Calculated properties

| Compound | Symmetry | Case | Functional | Remark | Result |
|---|---|---|---|---|---|
| gas-phase dissociative ionization e⁻ + TiF4(SMe2) → TiF3(SMe2) + F⁺ + 2 e⁻ | - | - | r2SCAN-D4//ωB97X-D3(BJ) | not checked against measurements | minimum energy thermochemically required for the reaction at 0 K 23.36 eV |
| protolytic elimination of HCl from RhCl3 + HCOOH to form Rh(HCOO)Cl2 in the gas phase | - | - | transition-state theory with Eckart tunneling on r2SCAN-D4//ωB97X-D3(BJ) | the same calculation in ωB97M-V missed its lab check on rates; a ground state's spin is unsure; needs a change of spin, so may be far slower; overstated, as the saddle lies below the reactants | base-10 logarithm of the bimolecular rate constant in cm³ molecule⁻¹ s⁻¹ for the singlet path at 100 °C in the high-pressure limit -11.2; base-10 logarithm of the bimolecular rate constant in cm³ molecule⁻¹ s⁻¹ for the singlet path at 200 °C in the high-pressure limit -11.9; base-10 logarithm of the bimolecular rate constant in cm³ molecule⁻¹ s⁻¹ for the singlet path at 300 °C in the high-pressure limit -12.3; base-10 logarithm of the bimolecular rate constant in cm³ molecule⁻¹ s⁻¹ for the singlet path at 400 °C in the high-pressure limit -12.6 |
| amorphous Al2O3 with 7.2 OH per nm² | - | reaction Mo(CO)6 → Mo(CO)5* + CO at a full inhibitor layer of isopropanol (bound by iPrOH + OH* → C3H7O* + H2O; 3.6 per nm²), less one molecule per cell,, 1.11 nm² cell, gas at 10 Pa | transition-state theory on optB88-vdW//r2SCAN+rVV10 | not checked against measurements; one patch of a glass that a learned potential made; the slab has a lower form; with estimated vibrations | common logarithm of the forward reaction rate coefficient (per second, from the adsorbed state) at 250 °C -3.0 |
| Hf3Cu4Si4 | Immm | r2SCAN structure, axes a < b < c | r2SCAN meta-GGA | - | average Fermi velocity 4.83 ×10⁵ m/s |
| clean C54-TiSi2(001) | - | reaction Mo(cht)(CO)3 → Mo(cht)(CO)2* + CO* (Mo(cht)(CO)3 = tricarbonyl(cycloheptatriene)molybdenum), 1.57 nm² surface unit cell | rev-vdW-DF2//r2SCAN+rVV10 | r2SCAN+rVV10 missed its lab check on barriers; a lower, reacted state exists; a structure isn't fully relaxed; includes a rearrangement of the surface; its electronic state is in doubt; other bonds change too; the adsorbed molecule has a nearly broken bond; the slab has a lower form | ΔE‡ (from the adsorbed state) 0.27 eV |
| a Si dangling bond (backed by three Si) near the interface of HfO2/SiO2 on Si(001) | - | 0.6 Å into the Si from interface 4, the lower (001) face of Si against SiO2, total charge 0, reaction: Si• + HF → Si-F + H | HISS + transition-state theory with a kT/h prefactor | one path at one site in one model; the released atom ends up bonded, not free; not checked against measurements | base-10 logarithm of the reverse rate constant (s⁻¹) including zero-point energy at 125 °C -5.3; base-10 logarithm of the reverse rate constant (s⁻¹) including zero-point energy at 400 °C 2.4 |
| amorphous In2O3 | - | In atom (bonded to 4 O and 1 H; to 4 O without the defect; 2.20 Å from the defect) at an O vacancy holding one H (charge +1; as H on metal; the missing O was bonded to 3 In; nearest metals In at 2.2 Å, In at 2.2 Å, In at 2.3 Å, In at 3.8 Å and In at 3.8 Å) | LAK on r2SCAN geometries | such values missed their lab check, which had only other elements; a learned potential made the glass | C_Q (e²qQ/h) of ¹¹⁵In -240 MHz |
| amorphous 1:2:1 indium-gallium-zinc oxide | - | O atom (bonded to 2 In and 2 Ga; 2.73 Å from the defect) at interstitial H (charge -1; as H on metal; nearest metals Ga at 1.5 Å, Ga at 2.7 Å, In at 2.8 Å, Ga at 3.0 Å and Ga at 3.0 Å) | HSE06 on r2SCAN geometries | such values missed their lab check; a learned potential made the glass; usually not the lowest form at this charge; includes a lasting rearrangement of the glass | ¹⁷O NMR quadrupolar coupling parameter C_Q 2.16 MHz |